We ran GGA-PBEsol on InAg2Ni3 (C2) (pressure: 10 GPa) and found that its density of electronic states g(E) within roughly 0.2 eV on either side of the Fermi level is 0.711 states/eV per atom.

We ran HSE on CuCsSe (P63/mmc) and found that its calculated min. direct gap is 1.402 eV and its median photon energy of the optical transitions is 5.842 eV.

We ran HSE on Zn3InAlSe6 (R3) (+3% biaxial strain in the (0001) plane) and found that its calculated band gap is 2.1 eV.

When CaCu5-type Co5Y is calculated with LDA (remark: doubtful: it includes the strain energy of another functional's geometry), the formation energy per atom is -0.1 eV atom⁻¹.

We ran rSCAN on KBaP (F-43m) and found that its conduction-band effective mass is 0.26 m_0.

When Cu2PdK2Cl8 (C2/m) is calculated with GGA-PBEsol, the formation energy per atom is -1.0 eV atom⁻¹.

We ran GGA-PBEsol on RePd2Co (I4/mmm) and found that its lowest Γ-point phonon frequency excluding acoustic modes (imaginary reported as negative) is 30.95 cm⁻¹.

We ran WC on Ti5ScN6 (C2/m) (pressure: 2 GPa) and found that its calculated band gap is 0.0 eV.

When Ti3C2Si (P63/mmc) (+1% biaxial strain in the (10-10) plane) is calculated with PET-MAD-S 1.6 (machine-learned potential), the energy relative to the unstrained structure is 2.707 meV atom⁻¹ and the average in-plane normal stress (+ tensile, − compressive) is 3.525 GPa.

When W3S2Se4 (P3m1) (+0.5% [11-20] uniaxial strain) is calculated with HSE06+D3, the conduction-band effective mass is 0.36 m_0.

When Ru12LaB6 (R-3m) is calculated with HSE, the density of electronic states g(E) within roughly 0.4 eV on either side of the Fermi level is 0.513 states/eV per atom.

When Fe16RuCo (C2/m) is calculated with GGA-PBEsol, the formation energy per atom is 0.1 eV atom⁻¹.

We ran GGA-PBEsol on La2C2N4ClF (Pm) and found that its V/N is 15 Å³ per atom.

When chalcopyrite magnesium silicon arsenide (+2.25% [100]/[001] shear strain) is calculated with SCAN, the median photon energy of the optical transitions is 4.525 eV, the energy relative to the unstrained structure is 1.765 meV atom⁻¹ and the tangential stress is 1.080 GPa.

We ran r²SCAN on ZnBeSe2 (Pmc21) and found that its directionally averaged hole effective mass (harmonic mean) is 0.444 m_0.

When Al4LaY (F-43m) is calculated with AM05, the V/N is 21 Å³ per atom.